Calculations on CoPt₃O₆ (Cmmm, No. 65) with DFT (r2SCAN) yield a density of 11.03 g/cm³, an energy above competing phases of 43 meV/atom and a cohesive energy of 4.64 eV/atom.

With hybrid DFT (HSE06), we obtain for monazite-type LaCrO₄ a calculated band gap of 2.3 eV.